When the cubic DyMgPdAg (110) surface [F-43m, no. 216] is calculated with r2SCAN meta-GGA, the work function is 3.45 eV.

When monoclinic Be2Ge3O8 [C2/m, no. 12] is calculated with Boltzmann equation in r²SCAN, the share of the lattice thermal conductivity that is tunnelling between modes at 300 K by the Boltzmann equation in r2SCAN is 1.00 %, the ratio of the lattice thermal conductivity in r2SCAN at 300 K in the best direction to that in the worst is 2.5, the lattice thermal conductivity in r2SCAN at 300 K in the worst direction is 21.38 W/(m K), the mean width of the phonons, as a share of their frequency, in r2SCAN at 300 K is 0.8 % and the mean lattice thermal conductivity at 300 K by the Boltzmann equation in r2SCAN is 36.62 W/(m K).

When cubic Nb6GaGe [Pm-3, no. 200] is calculated with r²SCAN with the coupling to phonons, the Sommerfeld coefficient γ in r2SCAN is 94.30 mJ/(mol K²).

We ran r2SCAN meta-GGA on orthorhombic AgCuB2Se4 [P2221, no. 17] and found that its shear modulus is 34 GPa and its Young's modulus is 91 GPa.

When hexagonal HfTe [P-6m2, no. 187] is calculated with r2SCAN meta-GGA, the bulk modulus is 108 GPa.

When monoclinic ordered CsInTe0.5S1.5 [C2/c, no. 15] is calculated with HSE06 hybrid DFT, the calculated band gap is 2.42 eV.

We ran r²SCAN+rVV10 on cubic ordered Mg0.25Zn0.75S [P-43m, no. 215] and found that its net magnetic moment is 0.00 μB per atom.

When triclinic ordered CsBa0.25Sr0.75AsO3 [P1, no. 1] (temperature: 300) is calculated with Boltzmann equation in PET-MAD, on a structure that the potential relaxed and DFT didn't, the mean width of the phonons, as a share of their frequency, at 300 K by the Boltzmann equation in a learned potential is 8.00 %.

We ran AMSET without the carriers' screening of phonons (r²SCAN's bands fitted to HSE06's, with spin-orbit coupling) on cubic AcP [Fm-3m, no. 225] (temperature: 600, bands: hse06, carriers: electrons, doping: 19) and found that its Seebeck coefficient with 10¹⁹ electrons per cm³ at 600 K by AMSET is -298 μV/K, its peak power factor with electrons at 600 K by AMSET is 18.7 μW/(cm K²), its peak power factor with electrons at 600 K by AMSET along the best axis is 18.7 μW/(cm K²), its ratio of the best axis's peak power factor with electrons at 600 K by AMSET to the worst axis's at that doping is 1.0 and its peak figure of merit with electrons at 600 K for an assumed lattice is 0.67.

We ran r2SCAN meta-GGA on cubic MgZr3P4 [Pm-3m, no. 221] and found that its formation energy is -1.31 eV per atom.

When zinc-blende MgSe [F-43m, no. 216] is calculated with r²SCAN+rVV10, the lattice thermal conductivity along a at 300 K by the Boltzmann equation in r2SCAN is 25.40 W/(m K), the lattice thermal conductivity along b at 300 K by the Boltzmann equation in r2SCAN is 25.40 W/(m K), the lattice thermal conductivity along c at 300 K by the Boltzmann equation in r2SCAN is 25.40 W/(m K), the free path beyond which half of the heat is carried at 300 K by the Boltzmann equation in r2SCAN is 84.0 nm, the mean lattice thermal conductivity with one isotope of each element at 300 K by the Boltzmann equation in r2SCAN is 27.94 W/(m K) and the share of the heat-carrying phonons' scattering that is by four-phonon collisions in r2SCAN with dispersion forces at 300 K is 16 %.

When trigonal SiP [P-3m1, no. 164] is calculated with TASK, the calculated excess of the least direct gap over the band gap in TASK is 1.55 eV.

We ran r2SCAN meta-GGA on Sc3Re2Ge3 [P63/mcm] and found that its density is 8.87 g/cm³, its energy above competing phases is 116 meV/atom, its cohesive energy is 5.41 eV/atom and its states at Fermi level is 0.59 per eV per atom.

When the (010) surface of Be2ClF7 [Ama2] is calculated with r²SCAN+rVV10, the surface energy is 0.44 J/m².

We ran r2SCAN meta-GGA on cubic Ba4Zr3TeO12 [Im-3m, no. 229] and found that its bulk modulus is 155 GPa.

We ran r2SCAN meta-GGA on Ba2HfZrO6 [Fm-3m] and found that its net magnetic moment is 0.00 μB per atom.

We ran r2SCAN meta-GGA on the orthorhombic Li2Rh3Si5 (100) surface [Ibam, no. 72] and found that its work function is 3.69 eV.

We ran r2SCAN meta-GGA on the L21 Co2MnSn (331) surface and found that its work function is 4.28 eV.

When tetragonal CaY3O2N2 [P4/mmm, no. 123] (compare: mixture) is calculated with LDA against the same mixture relaxed again, the energy in LDA above the mixture of its competing phases is 15 meV per atom.

When orthorhombic RbNaMgBr3Cl [Pmc21, no. 26] is calculated with r2SCAN meta-GGA, the density is 3.42 g/cm³, the energy above competing phases is 29 meV/atom and the cohesive energy is 3.16 eV/atom.

We ran r2SCAN meta-GGA on NiGe3P4 [I-42m] and found that its bulk modulus is 92 GPa.

When rhombohedral Mg2Cu3Zn [R-3m, no. 166] (spin-orbit: if heavy) is calculated with r2SCAN meta-GGA, the resistivity at 300 K of a square wire 8 nm wide in r2SCAN, with any correction for spin-orbit coupling is 13.7 μΩ cm.

We ran G₀W₀@r²SCAN on tetragonal V2O5 [P4/nmm, no. 129] (remark: or more) and found that its electron mass by G0W0, in the heaviest direction is 50 mₑ.

When the tetragonal ordered HgGa2Ge0.5Si0.5P4 (103) surface [P-42m, no. 111] is calculated with r2SCAN meta-GGA, the surface energy is 0.81 J/m².